DFT results

r2SCAN+rVV10 run on initially bare Al(110), after adsorbing 17.8 N per nm², 0.90 nm² cell (remark: a rebuilt layer, which a real surface needn't reach; this method missed its lab check on level shifts) finished: work function (WF) = 3.33 eV, work-function difference, modified minus unmodified surface = -0.85 eV
ωB97M(2)//PBE0-D3(BJ) run on gas-phase reaction GaH2(vinyl) → GaH + C2H4 (remark: not checked against measurements) finished: one-step activation enthalpy at 298 K = 264.5 kJ/mol